Nb_Hf-In_Hf in monoclinic hafnium oxide (P21/c) (net magnetization 0 μB (q = 0), 1 μB (q = -1)) was studied in r2SCAN (remark: from an extrapolated curve; such barriers missed their lab check, and real ones can be far lower), where its classical electron capture barrier at charge 0 from the configuration coordinate diagram equals 0.05 eV.
N_O in m-zirconia (O sublattice position coordinated by 3 Zr atoms, mean separation 2.09 Å, total spin magnetization 0 μB (charge state +1), 1 μB (charge state 0)) was studied in HSE06 (remark: one charge is never the lowest (negative U); a lower electronic state was found; one vibration describes it poorly; the host also self-traps holes; such barriers missed their lab check, and real ones can be far lower), where its ΔE_b for hole capture, q = 0 (classical, from potential energy curves along the configuration coordinate) equals 0.12 eV.